{"compound": "wurtzite AlN", "space_group": "P63mc", "system": "vanadium (V, which isn't a vacancy) on Al's site, charge +1, spin 1/2, about Cs symmetry, nucleus: N with 1 V at 1.91 Å and 3 Al at 1.92 to 1.93 Å, 1.91 Å from the atom with the most spin, mean of 3 alike", "method": "HSE06", "remark": "sensitive to the k-mesh", "¹⁴N A-tensor eigenvalue of smallest magnitude [MHz]": -0.62, "principal component of A(¹⁴N) with the second-largest magnitude [MHz]": -5.12, "¹⁴N HFC tensor principal value of greatest magnitude [MHz]": -5.63, "core-polarization correction to the ¹⁴N Fermi-contact hyperfine coupling [MHz]": 0.36}
{"compound": "SH/H-terminated Ge(100)-(2×1) (one of each per dimer, all SH on the same side of the dimer row)", "system": "band of the bend of SH bonded to Ge (mixed with the rock of CH3 bonded to Si; one mode per cell) at the reacting site after the step S-H* + SiMe3(NMe2) → S-SiMe3* + HNMe2, cell area 1.3 nm²", "method": "rev-vdW-DF2", "remark": "not checked against measurements; the product may have lower forms", "I_IR per cell (E ⊥ surface) [km/mol]": 0.8}
{"compound": "gas-phase dissociation SiCl3(hfac)⁺ → SiCl3⁺ + hfac", "system": "hfac: hexafluoroacetylacetonato", "method": "ωB97M-V//ωB97X-D3(BJ)", "remark": "not checked against measurements", "ΔE of dissociation at 0 K [eV]": 1.94}
{"compound": "the reaction Si3H8* → SiH3SiH2SiH2* + H* on Co/Si-terminated CoSi(100) precovered with 3.2 Me-amd per nm²", "system": "1.56 nm² cell, Me-amd: N,N'-dimethylacetamidinate", "method": "harmonic transition-state theory on optB88-vdW//rev-vdW-DF2", "remark": "the same calculation in rev-vdW-DF2 missed its lab check on clean surfaces' barriers; the layer rearranges into a lower form than its reference; the layer has a lower arrangement that the search missed", "log10 of the reverse rate constant in s⁻¹ at 300 °C, per site at unit coverages": 5.5}
{"compound": "Sr-substituted wurtzite Zn₀.₆₇Mg₀.₃₃O (16.7% cation-site substitution)", "system": "σ = 0, Zn₂₄Mg₁₆Sr₈O₄₈ SQS (one configuration), lowest path found for P reversal of 48 f.u., no constraint on the path", "method": "r2SCAN+rVV10", "remark": "not checked against measurements", "barrier height for polarization switching [meV per formula unit]": 32.6}
{"compound": "boron diffusion along the CSL heterointerface of Cu(111) and Ru(0001)", "system": "commensurate 13:12 supercell, rotated 16.1°, with Ru strained -2.7%/-2.7%", "method": "RPBE", "remark": "the same calculation in r2SCAN missed its lab check; an idealized interface", "B_i migration barrier, [1̄01] direction [eV]": 0.78, "B_i migration barrier, [12̄1] direction [eV]": 0.78}
{"compound": "SiH₃SiHSiH₃ adsorbed on the Si-terminated NbSi₂(101̄2) surface pre-covered by 9.1 Cl nm⁻²", "system": "surface cell area 1.53 nm²", "method": "RPBE//rev-vdW-DF2", "remark": "the same calculation in rev-vdW-DF2 missed its lab check on clean surfaces; the surface itself rearranges; the layer rearranges into a higher form than its reference, and a lower one may exist; an adsorbed state may be short-lived; the layer has a lower arrangement that the search missed; the search may have missed a lower arrangement of the layer; may include a further rebuilding of the surface", "ΔE_ads relative to the clean surface (positive = weaker adsorption) [eV]": 1.90}
{"compound": "C", "space_group": "Fd-3m", "system": "Mn on C's site, charge +1, spin 1, about C3v symmetry", "method": "DD-PBE0 on HSE06 geometries", "total spin population on the C atoms [electrons]": -0.15, "total spin population on the Mn atoms [electrons]": 2.15}
{"compound": "clean (0001) surface of β-Si₃N₄", "system": "N atom (in C2H8NSi; bonded to 2 C and Si, and to Si of the surface) of reacted SiH3(NMe2) (split into C2H8NSi (on N and Si) and H (on Si)), 0.67 nm⁻² coverage", "method": "HSE06 ΔSCF on r2SCAN+rVV10 geometries", "remark": "not checked against measurements; the surface is metastable, as it has a lower form; other products may be lower", "core-level N 1s binding-energy shift (relative to N bonded to 2 C and Si in gaseous SiH3(NMe2)) [eV]": 1.91}
{"compound": "fourth transition state in the aqueous cleavage of the Si-O bond of Si(OH)3-OC2H5 (a cluster model of deposited SiO2) by water", "system": "3 further explicit waters, in pure water, associative path; at this point: Si-O breaks", "method": "ωB97M-V/SMD//B3LYP-D4", "Si–O(leaving group) Wiberg bond index": 0.22, "IAO partial charge of the central Si [e]": 1.91, "intrinsic atomic orbital (IAO) charge of the departing oxygen [e]": -0.59}
{"compound": "A-lanthanum sesquioxide", "system": "Ge_{La}, charge -3, atom: O with 3 La at 2.28 to 2.33 Å, 2.5 Å from the defect", "method": "PBEsol ΔSCF on r2SCAN geometries", "remark": "such values missed their lab check", "O 1s XPS chemical shift vs. the equivalent site in the defect-free crystal [eV]": -0.74, "O 1s core-level binding energy shift relative to the average over O sites in the perfect crystal [eV]": -0.61}
{"compound": "Al(CH₂CHCH₂)Cl adsorbate on NiAl(100), Al-terminated", "method": "r2SCAN+rVV10//rev-vdW-DF2", "remark": "the same calculation in rev-vdW-DF2 missed its lab check", "ΔE_form (ref. Al(s), CH₄(g), HCl(g), H₂(g)) [eV]": 0.00}